{"formula": "Bi2O3", "sg": "R-3c", "experiment": "Bi2O3 (P21/c): band gap 2.8 eV (approximate)", "xc": "HSE", "computed band gap [eV]": 3.43}
{"formula": "Ir3Rh", "sg": "Pm-3m", "xc": "rSCAN", "computed band gap [eV]": 0.00}
{"formula": "Lu₂OSeF₂", "sg": "R-3m, rhombohedral", "xc": "AM05", "computed band gap [eV]": 2.66}
{"formula": "ZnPSe", "sg": "Pmn2₁, orthorhombic", "case": "constrained to the CoPSe lattice", "xc": "HSE", "computed band gap [eV]": 0.00}
{"formula": "Ta₂Ti₂C₃", "sg": "R3m, rhombohedral", "xc": "HSE", "computed band gap [eV]": 0.00}
{"formula": "CdZn2HgSTe3", "sg": "Amm2", "xc": "GGA-PBEsol", "remark": "doubtful: the gap is so narrow that the bands may be crossed or inverted", "computed band gap [eV]": 0.04}
{"formula": "RuPSe", "sg": "P21/c", "xc": "N12-SX", "computed band gap [eV]": 0.90}
{"formula": "K₅AgO₂S", "sg": "P4/mmm, tetragonal", "case": "constrained to the K₅AuO₂S lattice", "xc": "r²SCAN", "computed band gap [eV]": 1.95}
{"formula": "manganese disilicide (MnSi₂)", "sg": "P6₂22, hexagonal", "xc": "HSE", "computed band gap [eV]": 0.00}
{"formula": "ScTiAl₆", "sg": "Fm-3m, cubic", "xc": "HSE", "computed band gap [eV]": 0.00}
{"formula": "tetragonal YNbO4", "sg": "I41/a", "case": "-1.5% uniaxial strain along [001]", "experiment": "unstrained YNbO4 (C2/c): optical gap 4.4 eV (luminescence excitation spectrum)", "xc": "HSE", "computed band gap [eV]": 5.43}
{"formula": "TlInSeCl₆", "sg": "I-4, tetragonal", "case": "[001] axis strained uniaxially by -2.4%", "xc": "HSE", "computed band gap [eV]": 2.83}
{"formula": "CaZn3Ga", "sg": "I4mm", "xc": "HSE", "computed band gap [eV]": 0.00}
{"formula": "Mg₂Cd₄S₃Se₃", "sg": "P3m1, trigonal", "xc": "B3PW91", "computed band gap [eV]": 2.40}
{"formula": "magnetite (iron(II,III) oxide)", "case": "[001] axis strained uniaxially by -3%", "xc": "HSE", "computed band gap [eV]": 0.00}
{"formula": "rhombohedral aluminum carbide", "sg": "R-3m, rhombohedral", "experiment": "band gap 3.0 eV (approximate value)", "xc": "M08-HX", "computed band gap [eV]": 4.60}
{"formula": "Na₂BaSnO₄", "sg": "I-42m, tetragonal", "xc": "GGA-PBEsol", "computed band gap [eV]": 2.59}
{"formula": "SrSi2-type barium disilicide", "experiment": "BaSi2 (phase not stated): band gap 1.3 eV (indirect, approximate)", "xc": "HSE12", "computed band gap [eV]": 0.52}
{"formula": "SrGa2S4", "sg": "I422", "experiment": "SrGa2S4 (orthorhombic, Fddd): band gap 4.4 eV", "xc": "DFT-LDA", "computed band gap [eV]": 2.48}
{"formula": "Hf₂NbIrO₈", "sg": "Cmm2, orthorhombic", "xc": "r²SCAN", "computed band gap [eV]": 0.84}
{"formula": "BaCF", "sg": "C2/m", "case": "-1.2% biaxial strain in the (001) plane", "xc": "r²SCAN", "computed band gap [eV]": 3.67}
{"formula": "Pb₃SeTe₂", "sg": "P-3m1, trigonal", "xc": "HSE", "computed band gap [eV]": 1.03}
{"formula": "MgMnPt4Au2N2", "sg": "I4/mmm", "xc": "HSE", "remark": "not the ground state", "computed band gap [eV]": 0.00}
{"formula": "KCa₄Sb₃", "sg": "P4/mmm, tetragonal", "xc": "HSE", "computed band gap [eV]": 0.82}